Simulation summary

1. Pd₄Au₄Bi, film, in (100) orientation,, about 9 Å thick (on the ordered crystal's own axes), with Li for the outermost Au: HISS average DOS within approximately ±0.2 eV of the Fermi level 0.353 states/eV per atom
2. Ti₄GeC₂Bi (space group P6̄m2): PBEsol average DOS within approximately ±0.2 eV of the Fermi level 0.570 states/eV per atom, G_VRH 81.30 GPa, Hill-averaged Young's modulus 204.3 GPa, C11 263.1 GPa, C12 107.7 GPa, C13 74.03 GPa
3. Ti₂Sn, film, in (101̄0) orientation,, about 8 Å thick: PBEsol average DOS within approximately ±0.2 eV of the Fermi level 1.228 states/eV per atom
4. Co₂Pt₂NiAl (space group P4mm), (110) facet, 7.6 Å film: HSE06 average DOS within approximately ±0.2 eV of the Fermi level 0.314 states/eV per atom, largest atomic spin magnetic moment 2.497 Bohr magnetons
5. Ta₂WCu, film, in (110) orientation,, about 9 Å thick, with Pt for the outermost Cu: LDA (VWN) average DOS within approximately ±0.2 eV of the Fermi level 0.783 states/eV per atom
6. Ir₂PdSn₄ (space group R3̄m), (101̄1) facet, 7.2 Å film: HSE06 average DOS within approximately ±0.2 eV of the Fermi level 0.392 states/eV per atom
7. Y₂CuGa (space group Fm3̄m), (110) facet, 12.3 Å film: mBEEF (remark: doubtful) average DOS within approximately ±0.2 eV of the Fermi level 0.566 states/eV per atom
8. HfMn₄As₂ (space group P4₂/mnm), (100) facet, 10.4 Å film: rVV10 (remark: doubtful) average DOS within approximately ±0.2 eV of the Fermi level 0.850 states/eV per atom, spin polarization near the Fermi level -10.18 %, largest atomic spin magnetic moment 3.314 Bohr magnetons
9. Pd₄Au₃In₂ (space group C2/m), (100) facet, 8.3 Å film: r²SCAN+rVV10 average DOS within approximately ±0.2 eV of the Fermi level 0.447 states/eV per atom
10. La6CuSe5 (space group C2/m), (010) surface, 19.1 Å film: PBEsol average DOS within approximately ±0.2 eV of the Fermi level 0.707 states/eV per atom
11. LaAu₂In₂ (space group I4/mmm): OFR2 average DOS within approximately ±0.2 eV of the Fermi level 0.533 states/eV per atom
12. W₆Mo (space group Fmmm): r²SCAN+SOC average DOS within approximately ±0.2 eV of the Fermi level 0.401 states/eV per atom
13. CaInF₆, film, in (001) orientation,, about 13 Å thick, with Br for the outermost F: HSE06 average DOS within approximately ±0.2 eV of the Fermi level 1.193 states/eV per atom
14. NbSi (space group P2₁3), (001) facet, 5.0 Å film: r²SCAN+rVV10 average DOS within approximately ±0.2 eV of the Fermi level 0.673 states/eV per atom
15. Ni2Zn2Ge (space group P-3m1), (10-10) surface, 10.2 Å film: HSE06 average DOS within approximately ±0.2 eV of the Fermi level 0.292 states/eV per atom
16. Ca3RhIn3Ge2, (10-10) film, about 13 Å thick (on the ordered crystal's own axes), with Y for the outermost Ca: r2SCAN average DOS within approximately ±0.2 eV of the Fermi level 0.536 states/eV per atom
17. W2Co3Ni3 (space group R32), (10-10) surface, 5.8 Å film: WC average DOS within approximately ±0.2 eV of the Fermi level 1.372 states/eV per atom, spin polarization near the Fermi level -20.63 %, largest atomic spin magnetic moment 1.692 Bohr magnetons
18. CoPd₅ (space group Cmmm), (100) facet, 7.6 Å film: LDA average DOS within approximately ±0.2 eV of the Fermi level 1.662 states/eV per atom, largest atomic spin magnetic moment 2.160 Bohr magnetons
19. Ba2IrNiZn6 (space group R-3m), (11-20) surface, 13.2 Å film: r²SCAN+rVV10 average DOS within approximately ±0.2 eV of the Fermi level 0.401 states/eV per atom
20. La₅CoAu₂ (space group Pbam), (100) facet, 13.5 Å film: r2SCAN average DOS within approximately ±0.2 eV of the Fermi level 0.966 states/eV per atom
21. Ag2H2F5 (space group Immm), (100) surface, 5.3 Å film: r2SCAN average DOS within approximately ±0.2 eV of the Fermi level 0.500 states/eV per atom
22. Ti₂NbPd (space group P4/mmm): LDA average DOS within approximately ±0.2 eV of the Fermi level 0.876 states/eV per atom, Fermi-surface average of v_F 3.587 10⁵ m/s
23. YHf₂Zr₃N₆ (space group C2/m), (100) facet, 6.9 Å film: PBEsol average DOS within approximately ±0.2 eV of the Fermi level 0.266 states/eV per atom
24. PdAu₂Cu₂Zn₂ (space group C2/m), (001) facet, 18.8 Å film: optB88-vdW average DOS within approximately ±0.2 eV of the Fermi level 0.271 states/eV per atom
25. NbWAl₆ (space group C2/m), (010) facet, 7.7 Å film: r2SCAN average DOS within approximately ±0.2 eV of the Fermi level 0.407 states/eV per atom
26. NiAgCu₂Al₆ (space group Cm): HSE06 average DOS within approximately ±0.2 eV of the Fermi level 0.212 states/eV per atom
27. YSc₂Pd₃ (space group P4/mmm), (110) facet, 9.4 Å film: r2SCAN average DOS within approximately ±0.2 eV of the Fermi level 0.563 states/eV per atom
28. RuCuZn₂ (space group Fm3̄m): rev-vdW-DF2 average DOS within approximately ±0.2 eV of the Fermi level 0.299 states/eV per atom, Fermi-surface average of v_F 6.253 10⁵ m/s
29. Pt₂Pd₇ (space group P3̄1m), (112̄0) facet, 9.5 Å film: HISS average DOS within approximately ±0.2 eV of the Fermi level 0.925 states/eV per atom
30. YIrPtSi₂ (space group P4/nmm), (100) facet, 8.2 Å film: r2SCAN average DOS within approximately ±0.2 eV of the Fermi level 0.497 states/eV per atom
31. FeIr₅In₄ (space group P4/mmm): PBEsol average DOS within approximately ±0.2 eV of the Fermi level 0.497 states/eV per atom, spin polarization near the Fermi level -16.06 %, G_VRH 69.59 GPa, Hill-averaged Young's modulus 187.8 GPa, C11 302.8 GPa, C12 122.9 GPa
32. SrMg₆La₅ (space group Immm), (100) facet, 8.3 Å film: vdW-DF3-opt1 average DOS within approximately ±0.2 eV of the Fermi level 1.165 states/eV per atom